1. AbBcA BaCcB structure of bilayer α-In2Se3 with octahedral sides in and tetrahedral sides out, biaxial strain ε = -2%, site order: bottom to top, uppercase = anion: r²SCAN+rVV10 (remark: not checked against measurements; a layer's own planes slip at some shifts, so it may keep its form only by symmetry) interlayer spacing between the facing atomic planes 3.114 Å, electrostatic potential step (vacuum above minus below) 16.1 mV, interlayer shear mode of rigid layers 11.7 cm-1, interlayer breathing mode of rigid layers 21.1 cm-1, mean electrostatic potential at the upper layer's atoms minus the lower's 15.8 mV, electron transfer from the lower layer to the upper -0.53 ×10¹² cm⁻²
2. AbC/AcB structure of antiparallel (AP) bilayer HfSe2, compressive normal stress of 1 GPa across the layers, letters run bottom to top, capital letters denote anions: r²SCAN+rVV10 (remark: not checked against measurements) interlayer spacing between the facing atomic planes 3.057 Å, electrostatic potential step (vacuum above minus below) 70.6 mV, interlayer shear mode of rigid layers 14.0 cm-1, interlayer breathing mode of rigid layers 32.4 cm-1, mean electrostatic potential at the upper layer's atoms minus the lower's 58.2 mV, electron transfer from the lower layer to the upper -1.67 ×10¹² cm⁻²
3. polar AbA BcB configuration of parallel bilayer MoS2, biaxial strain ε = +1%, site order: bottom to top, uppercase = anion: r²SCAN+rVV10 (remark: not checked against measurements) interlayer spacing between the facing atomic planes 3.095 Å, electrostatic potential step (vacuum above minus below) -57.4 mV, interlayer shear mode of rigid layers 21.3 cm-1, interlayer breathing mode of rigid layers 36.1 cm-1, splitting of the top two valence bands at K 61 meV, mean electrostatic potential at the upper layer's atoms minus the lower's -56.2 mV
4. antiparallel bilayer of GaS on H-MoTe2 in AbA BaaB stacking, registry given bottom first, anions in caps, strained to a shared lattice constant a: rev-vdW-DF2 (remark: not checked against measurements; sensitive to the choice of valence shells) interlayer spacing between the facing atomic planes 3.318 Å